Calculated properties

1. surface reaction IrCl(CO)$_2$* → Ir(CO)$_2$* + Cl* on the Si-terminated IrSi(011) surface (axes b < a < c): rev-vdW-DF2 Ir-Cl bond length in the transition state (breaking bond) 4.11 Å, rigid-slab imaginary frequency at the first-order saddle point, given as a positive number 61 cm^-1, q$_{Bader}$(ads) at the TS -0.92 e, E$_{ZPE}$(TS) − E$_{ZPE}$(IS) -0.01 eV